TiN(111) with a full monolayer of O at the next-layer N lattice sites and 1/3 ML H bonded to O, reaction O-[C5H13O2Si]* + Hf(NMe2)4 → O-Hf(NMe2)3* + [C5H13O2Si]NMe2 (Hf(NMe2)4 = tetrakis(dimethylamido)hafnium) at a full inhibitor layer of trimethoxy(propyl)silane (bound by Si(nPr)(OMe)3 + H* → SiC5H13O2* + CH4O; 1.8 per nm²), 1.62 nm² supercell, gas pressure 10 Pa by transition-state theory on r2SCAN+rVV10 (remark: not checked against measurements; from a constrained structure, not a true saddle; other bonds change too; the final products' energy is unknown; with estimated vibrations) => log10 of the net turnover frequency in s⁻¹ at 150 °C, neglecting competing reactions -49.0, log10 of the net turnover frequency in s⁻¹ at 250 °C, neglecting competing reactions -40.7, log10 of the net turnover frequency in s⁻¹ at 350 °C, neglecting competing reactions -35.0
a-Ga-Zn-O (cation ratio Ga:Zn = 1:1), Ga atom (neighbours O at 1.81, 1.86 and 1.89 Å; nearest metal Zn at 2.54 Å; 2.2 Å from the defect) with the most spin in its sphere at an O vacancy holding one H (charge 0; as H on metal; the missing O was bonded to 1 Ga and 3 Zn; nearest metals Zn at 1.7 Å, Zn at 2.0 Å, Ga at 2.2 Å, Zn at 2.7 Å and Ga at 3.3 Å) by HSE06 on r2SCAN geometries (remark: not checked against measurements; a learned potential made the glass; this method's Ga and In couplings were 30 to 70% too small in two measured radicals; the isotropic part lacks core polarization; this form is never the stable one in HSE06) => ⁶⁹Ga Fermi-contact hyperfine constant 1517 MHz, ⁶⁹Ga hyperfine tensor eigenvalue closest to zero 1447 MHz, intermediate-magnitude principal value of the ⁶⁹Ga hyperfine tensor 1455 MHz, largest-magnitude principal value of the ⁶⁹Ga hyperfine tensor 1649 MHz
gas-phase ion-pair formation e⁻ + HfCl(NMe2)3 → HfCl(NMe2)2⁺ + NMe2⁻ + e⁻ by r2SCAN-D4//ωB97X-D3(BJ) (remark: not checked against measurements) => thermochemical threshold at 0 K 9.55 eV
180° ferroelectric domain wall lying in the (10-10) plane of wurtzite Zn0.750Be0.250O, IDB* boundary (zigzag), random-alloy model with 216 sites, one configuration only by r2SCAN+rVV10 => Zn mean bond length (domain interior) 1.960 Å, Be mean bond length (domain interior) 1.691 Å, mean bond length of Zn at the wall 1.960 Å, mean bond length of Be at the wall 1.677 Å